[RPBE] FeSi-type cobalt monosilicide, scandium substituting for cobalt (remark: not checked against measurements): minimum principal component of the elastic dipole tensor (positive = expansive) = 16.8 eV, second-largest principal component of the elastic dipole tensor (positive if the defect expands the lattice) = 16.8 eV, maximum eigenvalue of the elastic dipole tensor Pij (positive = expansive) = 21.6 eV
[r²SCAN] amorphous InGaZnO4 of low density (4.75 g/cm³), O atom (bonded to 2 In, 1 Ga and 1 Zn at 1.86 to 2.56 Å), defect-free, quenched sample 3 (remark: such values missed their lab check; a learned potential made the glass; the sign means little, as η is near 1): ¹⁷O QCC (C_Q) = -3.05 MHz, quadrupolar asymmetry parameter ηQ = 0.94
[RPBE on rescaled r2SCAN geometries] tungsten disilicide (space group I4/mmm, no. 139), neutral vacancy on the tungsten sublattice, μ_W taken from the elemental phase (remark: not checked against measurements; vacancy energies converge slowly with the cell's size in this crystal): formation energy = 2.85 eV
[r2SCAN+rVV10] Hf0.5Zr0.5O2 in the tetragonal P42/nmc structure with Gd replacing 12.5% of the cations, charge-balanced by vacancies on 3.12% of the O sites, unstressed, disorder represented by a single Hf14Zr14Gd4O62 quasirandom cell (remark: this method missed its lab check; the tetragonal cell is distorted, and is tetragonal only on average; nearer to cubic than to tetragonal): energy referenced to the polar Pca21 structure = -26.2 meV per formula unit
[B2GP-PLYP-D3(BJ)//ωB97X-D3(BJ)] the gas-phase dissociation RhH → Rh + H (remark: not checked against measurements; a ground state's spin is unsure; an atom's spin-orbit lowering may be too small): bond cleavage energy at 0 K = 2.76 eV
[ωB97M-V/SMD//B3LYP-D4 with no outer waters] [MoO2F2(H2O)2] species in an aqueous medium, distorted octahedral, S = 0: highest occupied molecular orbital (HOMO) energy = -11.383 eV, LUMO energy (may be a diffuse state) = -0.140 eV, solvation free energy (continuum model) = -124.9 kJ/mol, dipole moment μ = 11.10 D
[r2SCAN molecular dynamics] monolayer of MoS2, then modified (added O: 5.7 per nm²), recoil ejection of MoO6S from the surface, one run with MoO6S recoiling as a unit at an initial 2.389 eV along the outward normal, bound to the surface by 1 Mo–O bond, its Mo starting 2.66 Å below the uppermost atom, 1.40 nm² supercell at 0 K (remark: may be off, as the trajectory didn't conserve energy well): maximum slab-atom displacement d_max as the MoO6S clears the surface = 0.20 Å
[HSE06] Cr on Mo's site in free-standing monolayer 2H-MoSe2 (remark: such sites, shapes and spins missed their lab check): separation between the Cr atom and its closest neighbour, Se, for q = -2 = 2.46 Å, Cr Bader charge, charge state -2 = 1.14 e
[r2SCAN on r2SCAN+rVV10 geometries] amorphous SiO2 surface with OH at an areal density of 4.1 nm⁻², C atom (in C6H16HfN2; bonded to 3 H and C; one of 2 alike) of the adsorbed product of the step O-H* + O-Hf(NEtMe)3* → (O)2Hf(NEtMe)2* + HNEtMe (earlier: Hf(NEtMe)4 binds at O-H and loses NEtMe as HNEtMe), surface coverage 0.69 nm⁻² (remark: one small patch, and a learned potential made the glass; the surface is metastable, as it has a lower form; the product may have lower forms): initial-state Bader charge of C (no core hole) = 0.04 e, C Bader charge (core-hole state, incl. hole charge) = -1.10 e, screening electrons gained by the adsorbate with the core hole (Bader count, which overstates charge transfer) = 0.07, spread of the C 1s initial-state shifts across like atoms (highest minus lowest) = 0.20 eV
[r2SCAN+rVV10] layered hexagonal (held flat) ZnO with Cd on 41.7% of the cation sites, stress-free, one quasi-random Zn28Cd20O48 cell: average AIM (Bader) charge of Zn = 1.30 e, average AIM (Bader) charge of Cd = 1.23 e, average AIM (Bader) charge of O = -1.27 e
[r²SCAN] an extra Zn atom in amorphous SiOₓ with x = 1.5, charge +1, mean over cells' lowest sites (remark: the glass is a bond-switching model): total spin moment of the cell = 1 μB
[harmonic transition-state theory on RPBE//rev-vdW-DF2] the reaction Si2H6* → 2 SiH3* on Si-terminated TaSi2(10-12) (remark: it probably has a faster way to split; no saddle, as the path falls straight to the products): log10 of the reverse rate constant in s⁻¹ at 300 °C, per site at unit coverages = 7.4, log10 of the reaction probability per gas-surface collision at 300 °C = -3.1